First-principles data

| Formula | Symmetry | System | Theory | Remark | Result |
|---|---|---|---|---|---|
| hexagonal La2O3 | P-3m1 | Mn on La's site, charge +2, spin 1, about C3v symmetry, nucleus: Mn with 4 O at 1.68 to 1.73 Å, part of the defect and with the most spin | PBEsol on HSE06 geometries | not checked against measurements | quadrupole coupling eQVzz/h of ⁵⁵Mn 8.99 MHz |
| tetragonal SrTiO3 | I4/mcm | Mn on Ti's site, charge -1, spin 2, about C1 symmetry, nucleus: Mn with 6 O at 1.92 to 2.10 Å, part of the defect and with the most spin | HSE06 | not checked against measurements; some of the distortion may be the host's own | quadrupole coupling eQVzz/h of ⁵⁵Mn -60.7 MHz; field-gradient asymmetry η 0.36 |